First-principles data

| Compound | Space group | Case | lab value | Method | Remark | Result |
|---|---|---|---|---|---|---|
| BFe | No. 63 | -1.2% biaxial strain in the (001) plane | unstrained BFe (Pnma): band gap 0 eV (a metal, no gap) | HSE06 | - | computed bandgap energy 0.00 eV |
| Pt3Rh | No. 221 | at 6 GPa | - | LDA | - | lowest zone-centre optic mode frequency (negative when imaginary) 141.9 cm-1 |
| ordered Cd0.5Zn0.5Se0.5Te0.5 | No. 156 | -3% biaxial strain in the (0001) plane | - | PBEsol | - | strain energy Es 14.38 meV per atom; half-trace of the in-plane stress tensor (compression negative) -2.812 GPa |
| Ca2PF | Pmmn | - | - | PBEsol | doubtful | average ε∞ 6.416; directionally averaged long-wavelength refractive index 2.533 |
| C6Si3Ta2Ti | No. 156 | - | - | HSE06 | - | E_f -0.06 eV atom⁻¹ |
| H2LiN | No. 113 | - | - | LDA | doubtful: it relaxed to a cell whose proportions differ from the given one's by over 8% | lowest zone-centre optic mode frequency (negative when imaginary) 319.1 cm-1 |
| ordered Ta1.5Nb0.5HfC3 | No. 156 | - | - | PET-OMAD-S (machine-learned potential) | - | B0 276 GPa |
| ordered Mg0.8Cd0.2Te | No. 160 | - | - | PBEsol | - | elastic stiffness coefficient c13 25.98 GPa; elastic stiffness coefficient c33 59.39 GPa; elastic stiffness coefficient c44 10.46 GPa; ν (Hill average) 0.354; vL (polycrystal) 3.574 km s⁻¹; aggregate shear-wave velocity VS 1.698 km s⁻¹ |
| AgCl6Cs2Rh | No. 225 | - | - | TM | - | hole eff. mass (directional harmonic avg.) 3.020 mₑ |
| BrCl5GeTl2 | No. 107 | - | - | r²SCAN | - | electron effective mass m* 0.46 mₑ |
| CS14 | No. 166 | at 3 GPa | - | rVV10 | - | lowest zone-centre optic mode frequency (negative when imaginary) 38.26 cm-1 |
| Ca3SeTe2 | No. 71 | - | - | HSE06 | - | computed minimum direct energy gap 2.979 eV |
| Nb2WMoC4 | P3m1 | - | - | r2SCAN+SOC | - | near-Fermi-level density of states (DOS, window half-width ≈ 0.2 eV) 0.424 states/eV per atom |
| Au2InPd2 | No. 12 | - | - | PBEsol | - | cell volume per atom 16.5 A^3/atom |
| CdAl2SiN4 | I-42m | at 10 GPa | - | HSE06 | - | cell volume per atom 10.5 A^3/atom |
| Au5Cd | No. 189 | - | - | PBEsol | - | near-Fermi-level density of states (DOS, window half-width ≈ 0.2 eV) 0.278 states/eV per atom; isotropic shear modulus μ (Hill approximation) 30.50 GPa; polycrystalline Young's modulus (Hill) 85.91 GPa; elastic stiffness coefficient c11 201.4 GPa; elastic stiffness coefficient c12 142.4 GPa; elastic stiffness coefficient c13 125.2 GPa |